DFT results

reduced-density amorphous InGaZnO4 (ρ = 4.75 g cm⁻³), Ga atom (neighbours O at 1.81, 1.87 and 1.87 Å; H at 1.61 Å; nearest metal Zn at 3.03 Å; 1.61 Å from the defect) at an O vacancy holding one H (charge -1; as H on metal; the missing O was bonded to 2 Ga and 1 Zn; nearest metals Zn at 1.7 Å, Ga at 1.7 Å, Ga at 2.9 Å, Ga at 3.5 Å and In at 3.8 Å) by HSE06 on r2SCAN geometries (remark: such values missed their lab check; a learned potential made the glass; metals trap two of the electrons, and in HSE06 such forms are almost never as stable as charge +1) -> ⁷¹Ga NMR quadrupolar coupling parameter C_Q 11.0 MHz, ηQ 0.88